Simulation summary

* ordered Mg₀.₁₂₅Zn₀.₈₇₅Se [No. 216], B interstitial, ordered compound, μ_i set to the pure elements: r2SCAN with HSE06 band edges (remark: a lower state may be missing; not checked against measurements) midgap formation energy 3.99 eV, ground-state defect charge for E_F − E_V = E_g/2 1 e
* FeSi-type RuSi [P213], interstitial Ag, with the pure elements as reservoirs: r2SCAN with HSE06 band edges (remark: an unsure finite-size correction; a lower state may be missing; the guest may have taken a host atom's site; not checked against measurements) midgap formation energy 6.72 eV, ground-state defect charge for E_F − E_V = E_g/2 1 e
* BN [F-43m], Ba on B's site, with the pure elements as reservoirs: HSE06 (remark: not converged with the cell's size; not checked against measurements) midgap formation energy 19.09 eV, ground-state defect charge for E_F − E_V = E_g/2 -1 e, ΔE_f(q = -1) with the Fermi energy at the VBM 21.99 eV
* wurtzite InN [P63mc], interstitial Au, with the pure elements as reservoirs: r2SCAN with HSE06 band edges (remark: an unsure finite-size correction; a lower state may be missing; not checked against measurements) midgap formation energy 2.90 eV, ground-state defect charge for E_F − E_V = E_g/2 1 e
* WO₃ [No. 14], Pt interstitial, chemical potentials referenced to the elemental phases: r2SCAN with HSE06 band edges (remark: a lower state may be missing; not checked against measurements) midgap formation energy -0.33 eV, ground-state defect charge for E_F − E_V = E_g/2 4 e
* Aurivillius-phase SrBi2Ta2O9 [Cmc21], La on Bi's site, with the pure elements as reservoirs: rev-vdW-DF2 with HSE06 band edges (remark: not checked against measurements) midgap formation energy -5.75 eV, ground-state defect charge for E_F − E_V = E_g/2 0.00 e
* rhombohedral BaTiO₃, Li on the Ba site, chemical potentials referenced to the elemental phases: rev-vdW-DF2 with HSE06 band edges (remark: not checked against measurements) midgap formation energy 3.95 eV, ground-state defect charge for E_F − E_V = E_g/2 -1 e
* luzonite-type Ga₀.₇₅Al₀.₂₅As, Sn on the Al site, ordered compound, μ_i set to the pure elements: r2SCAN with HSE06 band edges (remark: not checked against measurements) midgap formation energy 1.37 eV, ground-state defect charge for E_F − E_V = E_g/2 1 e
* cubic ZnSe, Pb on the Zn site, chemical potentials referenced to the elemental phases: r2SCAN with HSE06 band edges (remark: not checked against measurements) midgap formation energy 1.86 eV, ground-state defect charge for E_F − E_V = E_g/2 0.00 e
* zinc blende InSb, Co interstitial, chemical potentials referenced to the elemental phases: r2SCAN+rVV10 with HSE06 band edges (remark: an unsure finite-size correction; a lower state may be missing; not checked against measurements) midgap formation energy 1.67 eV, ground-state defect charge for E_F − E_V = E_g/2 1 e
* ferroelectric LiTaO₃ [No. 161], Se on the O site, chemical potentials referenced to the elemental phases: HSE06 (remark: not checked against measurements) midgap formation energy 5.35 eV, ground-state defect charge for E_F − E_V = E_g/2 2 e, ΔE_f(q = +4) with the Fermi energy at the VBM -4.85 eV, ΔE_f(q = +2) with the Fermi energy at the VBM -0.08 eV, ΔE_f(q = 0) with the Fermi energy at the VBM 5.84 eV
* ordered AlSb₀.₅As₀.₅ [No. 115], Sc on the Al site, ordered compound, μ_i set to the pure elements: rev-vdW-DF2 with HSE06 band edges (remark: not checked against measurements) midgap formation energy -0.24 eV, ground-state defect charge for E_F − E_V = E_g/2 0.00 e
* ordered Ga₀.₇₅Al₀.₂₅P [No. 215], Cu on the Ga site, ordered compound, μ_i set to the pure elements: HSE06 (remark: not checked against measurements) midgap formation energy 1.83 eV, ground-state defect charge for E_F − E_V = E_g/2 -2 e, ΔE_f(q = 0) with the Fermi energy at the VBM 2.64 eV, ΔE_f(q = -1) with the Fermi energy at the VBM 3.12 eV, ΔE_f(q = -2) with the Fermi energy at the VBM 4.11 eV
* MgZnSe2 [P-4m2], Sb on Mg's site, an ordered alloy, with the pure elements as reservoirs: HSE06 (remark: not checked against measurements) midgap formation energy 3.82 eV, ground-state defect charge for E_F − E_V = E_g/2 1 e, ΔE_f(q = +3) with the Fermi energy at the VBM 1.52 eV, ΔE_f(q = +2) with the Fermi energy at the VBM 1.68 eV, ΔE_f(q = +1) with the Fermi energy at the VBM 2.35 eV, ΔE_f(q = 0) with the Fermi energy at the VBM 4.45 eV
* ordered Ga₀.₅Al₀.₅Sb [No. 115], Er on the Al site, ordered compound, μ_i set to the pure elements: r2SCAN+rVV10 with HSE06 band edges (remark: the guest's 4f shell is frozen; not checked against measurements) midgap formation energy -0.01 eV, ground-state defect charge for E_F − E_V = E_g/2 0.00 e
* zinc blende CdTe [No. 216], Ga on the Cd site, chemical potentials referenced to the elemental phases: rev-vdW-DF2 with HSE06 band edges (remark: not checked against measurements) midgap formation energy 0.22 eV, ground-state defect charge for E_F − E_V = E_g/2 1 e
* sphalerite (ZnS), Ti on the Zn site, chemical potentials referenced to the elemental phases: rev-vdW-DF2 with HSE06 band edges (remark: not checked against measurements) midgap formation energy 0.02 eV, ground-state defect charge for E_F − E_V = E_g/2 1 e
* PbZrO3 [Pbam], interstitial P, with the pure elements as reservoirs: r2SCAN with HSE06 band edges (remark: a lower state may be missing; an unsure finite-size correction; not checked against measurements) midgap formation energy 1.17 eV, ground-state defect charge for E_F − E_V = E_g/2 5 e
* ordered Hf₀.₅Zr₀.₅O₂ [No. 2], Ag interstitial, ordered compound, μ_i set to the pure elements: r2SCAN with HSE06 band edges (remark: a lower state may be missing; not checked against measurements) midgap formation energy 4.12 eV, ground-state defect charge for E_F − E_V = E_g/2 1 e
* zircon (ZrSiO₄), W on the Si site, chemical potentials referenced to the elemental phases: r2SCAN with HSE06 band edges (remark: not checked against measurements) midgap formation energy 4.71 eV, ground-state defect charge for E_F − E_V = E_g/2 2 e
* stibnite (Sb₂S₃), F on the S site, Wyckoff 4c, CN = 3 (Sb), d_avg = 2.75 Å, μ_i = μ_i(elemental phase): rev-vdW-DF2 with HSE06 band edges (remark: not checked against measurements) midgap formation energy -2.24 eV, ground-state defect charge for E_F − E_V = E_g/2 1 e
* rhombohedral perovskite LaAlO₃, Sr on the La site, chemical potentials referenced to the elemental phases: r2SCAN with HSE06 band edges (remark: not checked against measurements) midgap formation energy 1.93 eV, ground-state defect charge for E_F − E_V = E_g/2 -1 e
* wurtzite BeO, Ir on the Be site, chemical potentials referenced to the elemental phases: r2SCAN with HSE06 band edges (remark: not converged with the cell's size; not checked against measurements) midgap formation energy 11.33 eV, ground-state defect charge for E_F − E_V = E_g/2 0.00 e
* Si₂CN₄ [No. 41], Sc on the C site, chemical potentials referenced to the elemental phases: rev-vdW-DF2 with HSE06 band edges (remark: not converged with the cell's size; not checked against measurements) midgap formation energy 0.25 eV, ground-state defect charge for E_F − E_V = E_g/2 -1 e
* zircon-type HfSiO₄, Mn on the Si site, chemical potentials referenced to the elemental phases: HSE06 (remark: a hybrid suits this metal reservoir poorly; not checked against measurements) midgap formation energy 4.24 eV, ground-state defect charge for E_F − E_V = E_g/2 -1 e, ΔE_f(q = +2) with the Fermi energy at the VBM 2.96 eV, ΔE_f(q = +1) with the Fermi energy at the VBM 3.06 eV, ΔE_f(q = 0) with the Fermi energy at the VBM 4.81 eV, ΔE_f(q = -1) with the Fermi energy at the VBM 7.86 eV
* Zn4SeS3 [P-43m], interstitial O, an ordered alloy, with the pure elements as reservoirs: r2SCAN with HSE06 band edges (remark: a lower state may be missing; not checked against measurements) midgap formation energy 0.12 eV, ground-state defect charge for E_F − E_V = E_g/2 0.00 e
* cubic perovskite SrTiO₃, Sc on the Sr site, chemical potentials referenced to the elemental phases: rev-vdW-DF2 with HSE06 band edges (remark: not checked against measurements) midgap formation energy -0.69 eV, ground-state defect charge for E_F − E_V = E_g/2 1 e
* paraguanajuatite (Bi₂Se₃), P interstitial, chemical potentials referenced to the elemental phases: rev-vdW-DF2 with HSE06 band edges (remark: a lower state may be missing; not checked against measurements) midgap formation energy 1.31 eV, ground-state defect charge for E_F − E_V = E_g/2 3 e
* wurtzite CdS, Pt interstitial, chemical potentials referenced to the elemental phases: rev-vdW-DF2 with HSE06 band edges (remark: a lower state may be missing; not checked against measurements) midgap formation energy 1.95 eV, ground-state defect charge for E_F − E_V = E_g/2 0.00 e
* α-quartz GeO2 [P3121], B on Ge's site, with the pure elements as reservoirs: HSE06 (remark: not checked against measurements) midgap formation energy 0.18 eV, ΔE_f(q = +1) with the Fermi energy at the VBM 0.17 eV
* YAl₃N₄ [No. 8], Ag on the Y site, ordered compound, μ_i set to the pure elements: r2SCAN with HSE06 band edges (remark: not checked against measurements) midgap formation energy 5.98 eV, ground-state defect charge for E_F − E_V = E_g/2 -1 e